DFT results

gallium phosphide GaP / r²SCAN / lattice parameter a 5.451 Å; vs expt.: a = 5.45 Å (300 K)
intermetallic TiCoCuAl (#99), (110) surface plane, slab thickness = 5.9 Å / PBEsol / work function φ 4.3 eV
titanium vanadium carbide TiVC2 (#166), (10-10) surface plane, slab thickness = 3.5 Å / MACE-MPA-0 (machine-learned potential) / surface energy 2.8 J/m^2
intermetallic Li2Ag (#160), (11-20) surface plane, slab thickness = 7.4 Å / PBE / avg. NN distance r_NN 2.684 Å / film thickness t from the outermost nuclear positions 6.734 Å / smallest interatomic separation 2.665 Å